DFT results

1. CaMgSi₂O₆ glass, one H2O molecule, energetically preferred site in one glass model, centered 2.16 Å from the nearest atom of the unperturbed network, closest approach H–O at 1.51 Å: PBE0-D3(BJ) on r2SCAN+rVV10 geometries (remark: not checked against measurements; a learned potential made the glass; bonds of the glass change; for the intact gas, which may also react with the glass) solution energy (from the free gas, negative if bound) -0.94 eV